Simulation summary

Formula, Space group, experiment, Theory, Result
tetragonal Ni8Nb, "I4/mmm, No. 139", -, r2SCAN+rVV10, mass density 9.39 g cm⁻³; decomposition energy ΔE_d (compound minus competing phases) 29 meV atom⁻¹; cohesive energy 5.21 eV per atom; Fermi-level density of states 1.08 per eV per atom
triclinic Fe3Na5Sb2O10, "P1, No. 1", -, r2SCAN+U, mass density 4.84 g cm⁻³; decomposition energy ΔE_d (compound minus competing phases) 65 meV atom⁻¹
orthorhombic GaZr6C4, "Cmcm, No. 63", -, r²SCAN, mass density 6.59 g cm⁻³; decomposition energy ΔE_d (compound minus competing phases) -5 meV atom⁻¹; cohesive energy 7.05 eV per atom; Fermi-level density of states 0.31 per eV per atom
orthorhombic IrZr, "Cmcm, No. 63", -, r²SCAN, mass density 12.87 g cm⁻³; decomposition energy ΔE_d (compound minus competing phases) -135 meV atom⁻¹; Fermi-level density of states 0.33 per eV per atom
orthorhombic SnMg3Cs2P4, "Ibam, No. 72", -, r²SCAN, mass density 3.40 g cm⁻³; decomposition energy ΔE_d (compound minus competing phases) -25 meV atom⁻¹; cohesive energy 3.04 eV per atom
orthorhombic Rh3Ru2FeTi2B2, "Pbam, No. 55", -, r²SCAN, mass density 9.11 g cm⁻³; decomposition energy ΔE_d (compound minus competing phases) 20 meV atom⁻¹; cohesive energy 6.16 eV per atom; Fermi-level density of states 0.29 per eV per atom
rhombohedral Zr3N2, "R-3c, No. 167", -, r²SCAN, mass density 6.93 g cm⁻³; cohesive energy 6.91 eV per atom; Fermi-level density of states 0.38 per eV per atom
WO2F, C2/c, -, r2SCAN+U, mass density 6.59 g cm⁻³; decomposition energy ΔE_d (compound minus competing phases) 60 meV atom⁻¹
tetragonal CaGeN2, "I-42d, No. 122", -, r²SCAN, mass density 4.45 g cm⁻³; decomposition energy ΔE_d (compound minus competing phases) 7 meV atom⁻¹; cohesive energy 4.68 eV per atom
AlSiTe, R-3m, -, r²SCAN, mass density 3.61 g cm⁻³; decomposition energy ΔE_d (compound minus competing phases) 1 meV atom⁻¹; cohesive energy 3.82 eV per atom
rhombohedral VZrO3, "R3c, No. 161", -, r2SCAN+U, mass density 5.35 g cm⁻³; decomposition energy ΔE_d (compound minus competing phases) 35 meV atom⁻¹
orthorhombic ZnLaCsTe3, "Cmcm, No. 63", "density = 5.248 g/cm³ (orthorhombic, 153 K, calculated from X-ray cell)", r²SCAN, mass density 5.02 g cm⁻³; decomposition energy ΔE_d (compound minus competing phases) -4 meV atom⁻¹; cohesive energy 3.52 eV per atom
hexagonal Ru2B3, "P63/mmc, No. 194", "density = 8.32 g/cm³ (hexagonal, theoretical density)", r²SCAN, mass density 8.32 g cm⁻³; decomposition energy ΔE_d (compound minus competing phases) -28 meV atom⁻¹; cohesive energy 6.57 eV per atom; Fermi-level density of states 0.19 per eV per atom
rhombohedral GdLiTe2, "R-3m, No. 166", -, r²SCAN, mass density 5.90 g cm⁻³; decomposition energy ΔE_d (compound minus competing phases) -25 meV atom⁻¹; cohesive energy 4.04 eV per atom
monoclinic V6CdCu9K2O26, "Pm, No. 6", -, r2SCAN+U, mass density 4.56 g cm⁻³
orthorhombic Al6Co5, "Immm, No. 71", -, r²SCAN, mass density 5.65 g cm⁻³; decomposition energy ΔE_d (compound minus competing phases) 47 meV atom⁻¹; cohesive energy 4.57 eV per atom; Fermi-level density of states 0.31 per eV per atom
tetragonal PbMgAc, "I4/mmm, No. 139", -, r²SCAN, mass density 7.88 g cm⁻³; decomposition energy ΔE_d (compound minus competing phases) -4 meV atom⁻¹; cohesive energy 3.25 eV per atom; Fermi-level density of states 0.36 per eV per atom
trigonal ZnMg2As2, "P3m1, No. 156", -, r²SCAN, mass density 4.37 g cm⁻³; decomposition energy ΔE_d (compound minus competing phases) 9 meV atom⁻¹
ZnTi4N3, Cmcm, -, r²SCAN, mass density 5.62 g cm⁻³; decomposition energy ΔE_d (compound minus competing phases) 12 meV atom⁻¹; cohesive energy 5.88 eV per atom; Fermi-level density of states 0.38 per eV per atom
rhombohedral potassium metaborate (KBO2), "R-3c, No. 167", density = 2.3 g/cm³ (298 K), r²SCAN, mass density 2.40 g cm⁻³; decomposition energy ΔE_d (compound minus competing phases) -49 meV atom⁻¹; cohesive energy 5.65 eV per atom
Ag3Se4Cl, R3m, -, r²SCAN, mass density 5.15 g cm⁻³; decomposition energy ΔE_d (compound minus competing phases) 55 meV atom⁻¹; cohesive energy 2.67 eV per atom
orthorhombic FeAg2GeS4, "Pmn21, No. 31", -, r²SCAN, mass density 4.58 g cm⁻³; decomposition energy ΔE_d (compound minus competing phases) 4 meV atom⁻¹; cohesive energy 3.64 eV per atom
monoclinic NiHf2Ge, "P21/m, No. 11", -, r²SCAN, mass density 11.71 g cm⁻³; decomposition energy ΔE_d (compound minus competing phases) 39 meV atom⁻¹; cohesive energy 5.97 eV per atom; Fermi-level density of states 0.61 per eV per atom
orthorhombic Ta3TmC4, "Cmmm, No. 65", -, r²SCAN, mass density 13.35 g cm⁻³; decomposition energy ΔE_d (compound minus competing phases) -5 meV atom⁻¹; Fermi-level density of states 0.27 per eV per atom